compound	space group	expt.	method	result
triclinic RuAg<sub>4</sub>O<sub>5</sub>	P-1	-	r2SCAN	mass density 7.50 g/cm³; energy relative to competing phases 16 meV per atom
triclinic V<sub>2</sub>NbLaSe<sub>5</sub>	P1	-	r2SCAN+rVV10	mass density 6.31 g/cm³; energy relative to competing phases 81 meV per atom; E<sub>coh</sub> 5.18 eV per atom; total density of states (TDOS) at E<sub>F</sub> 0.15 per eV per atom
tetragonal IrBa<sub>3</sub>O<sub>5</sub>	P4bm	-	r2SCAN+rVV10	mass density 7.04 g/cm³; energy relative to competing phases 10 meV per atom; E<sub>coh</sub> 5.52 eV per atom
hexagonal CoErGe	P-62m	-	r2SCAN	mass density 9.39 g/cm³; energy relative to competing phases 30 meV per atom; total density of states (TDOS) at E<sub>F</sub> 0.24 per eV per atom
LiAlH4	Pbcn	LiAlH4 (P21/c): density = 917 kg/m³ (298 K), cohesive energy = 1472.7 kJ/mol (298.15 K, atomisation enthalpy at 298 K)	r2SCAN	mass density 1.31 g/cm³; energy relative to competing phases 37 meV per atom; E<sub>coh</sub> 2.61 eV per atom
trigonal Ge<sub>2</sub>Te	P-3m1	-	r2SCAN+rVV10	mass density 5.51 g/cm³; energy relative to competing phases 126 meV per atom; E<sub>coh</sub> 3.46 eV per atom; total density of states (TDOS) at E<sub>F</sub> 0.40 per eV per atom
tetragonal AlPO<sub>4</sub>	I-4	AlPO4 (phase not stated): density = 2.59 g/cm³ (288 to 298 K)	r2SCAN	mass density 2.19 g/cm³; energy relative to competing phases 7 meV per atom; E<sub>coh</sub> 5.91 eV per atom
hexagonal MnNiLa<sub>2</sub>O<sub>6</sub>	P-62c	-	r2SCAN+U	mass density 6.75 g/cm³; energy relative to competing phases 61 meV per atom
tetragonal SnHfZn2N4	I-4, no. 82	-	r2SCAN+rVV10	mass density 7.51 g/cm³; energy relative to competing phases 75 meV per atom; E<sub>coh</sub> 4.70 eV per atom
HP-Bi<sub>2</sub>O<sub>3</sub>	-	Bi2O3 (P21/c): density = 9.33 g/cm³ (296.45 K), cohesive energy = 1735.6 kJ/mol (298.15 K, enthalpy of atomisation at 298 K)	r2SCAN	mass density 9.64 g/cm³; E<sub>coh</sub> 3.87 eV per atom
orthorhombic Sr<sub>3</sub>C<sub>3</sub>I<sub>2</sub>	Cmcm	-	r2SCAN+rVV10	mass density 4.49 g/cm³; energy relative to competing phases 48 meV per atom; E<sub>coh</sub> 4.81 eV per atom
rhombohedral TaZnN<sub>2</sub>	R-3m	-	r2SCAN	mass density 9.03 g/cm³; energy relative to competing phases 247 meV per atom; E<sub>coh</sub> 5.40 eV per atom; total density of states (TDOS) at E<sub>F</sub> 0.40 per eV per atom
monoclinic GaGeBi<sub>2</sub>	Pm	-	r2SCAN+rVV10	mass density 7.57 g/cm³; energy relative to competing phases 49 meV per atom; E<sub>coh</sub> 3.00 eV per atom; total density of states (TDOS) at E<sub>F</sub> 0.09 per eV per atom
monoclinic Cd<sub>3</sub>Cu<sub>2</sub>O<sub>5</sub>	C2/c	-	r2SCAN+U	mass density 7.56 g/cm³; energy relative to competing phases 32 meV per atom
monoclinic NbHfBa<sub>2</sub>Te<sub>6</sub>	P2<sub>1</sub>/c	-	r2SCAN	mass density 6.55 g/cm³; energy relative to competing phases 76 meV per atom; E<sub>coh</sub> 4.28 eV per atom; total density of states (TDOS) at E<sub>F</sub> 0.18 per eV per atom
SrIn2WTe6	P-1	-	r2SCAN	mass density 5.78 g/cm³; energy relative to competing phases 144 meV per atom; E<sub>coh</sub> 3.35 eV per atom; total density of states (TDOS) at E<sub>F</sub> 0.10 per eV per atom
Ca2InSn2	P4/mnc	-	r2SCAN	mass density 4.98 g/cm³; energy relative to competing phases 42 meV per atom; E<sub>coh</sub> 3.20 eV per atom; total density of states (TDOS) at E<sub>F</sub> 0.24 per eV per atom
monoclinic ScSi<sub>2</sub>O<sub>6</sub>	P2<sub>1</sub>/m	-	r2SCAN	mass density 3.00 g/cm³; energy relative to competing phases 33 meV per atom; E<sub>coh</sub> 6.46 eV per atom
Mn3MoO6	Ia-3	-	r2SCAN+U	mass density 5.29 g/cm³; energy relative to competing phases 38 meV per atom; total density of states (TDOS) at E<sub>F</sub> 0.12 per eV per atom
rhombohedral In<sub>3</sub>BiTe<sub>6</sub>	R-3m	-	r2SCAN+rVV10	mass density 6.88 g/cm³; energy relative to competing phases 39 meV per atom; E<sub>coh</sub> 2.89 eV per atom; total density of states (TDOS) at E<sub>F</sub> 0.20 per eV per atom
CaAg3	Cmcm	-	r2SCAN	mass density 7.01 g/cm³; E<sub>coh</sub> 2.88 eV per atom; total density of states (TDOS) at E<sub>F</sub> 0.333 per eV per atom
tetragonal Bi<sub>5</sub>MnLaCa<sub>3</sub>	P4mm	-	r2SCAN	mass density 7.28 g/cm³; energy relative to competing phases 182 meV per atom; E<sub>coh</sub> 3.15 eV per atom; total density of states (TDOS) at E<sub>F</sub> 0.40 per eV per atom
Zn4MoN4	P21	-	r2SCAN	mass density 6.01 g/cm³
Zr2Nb6Mn9Be2	P-6m2	-	r2SCAN	mass density 7.20 g/cm³; energy relative to competing phases 44 meV per atom; E<sub>coh</sub> 4.62 eV per atom; total density of states (TDOS) at E<sub>F</sub> 0.84 per eV per atom
NiNb2N4	Fd-3m	-	r2SCAN	mass density 6.07 g/cm³; energy relative to competing phases 202 meV per atom; E<sub>coh</sub> 5.86 eV per atom; total density of states (TDOS) at E<sub>F</sub> 0.03 per eV per atom
Y2Mg3P4	P21/c	-	r2SCAN+rVV10	mass density 3.30 g/cm³; energy relative to competing phases 38 meV per atom; E<sub>coh</sub> 4.40 eV per atom
La2ZrO5	Pmmn	-	r2SCAN	mass density 5.76 g/cm³; energy relative to competing phases 116 meV per atom; E<sub>coh</sub> 7.12 eV per atom
GdIn3O6	P212121	-	r2SCAN	mass density 7.54 g/cm³; energy relative to competing phases 37 meV per atom; E<sub>coh</sub> 5.11 eV per atom
CaFe2(CO3)4	R-3	-	r2SCAN+U	mass density 3.21 g/cm³
monoclinic Pt<sub>3</sub>TiSb<sub>5</sub>	P2<sub>1</sub>	-	r2SCAN+rVV10	mass density 10.14 g/cm³; energy relative to competing phases 113 meV per atom; E<sub>coh</sub> 4.67 eV per atom; total density of states (TDOS) at E<sub>F</sub> 0.24 per eV per atom
triclinic Mg<sub>2</sub>Y<sub>2</sub>O<sub>5</sub>	P-1	-	r2SCAN	mass density 4.54 g/cm³; energy relative to competing phases 104 meV per atom; E<sub>coh</sub> 6.24 eV per atom
hexagonal Co<sub>2</sub>Nb<sub>2</sub>BaAs<sub>4</sub>	P-6m2	-	r2SCAN	mass density 6.78 g/cm³; energy relative to competing phases 100 meV per atom; E<sub>coh</sub> 4.58 eV per atom; total density of states (TDOS) at E<sub>F</sub> 0.09 per eV per atom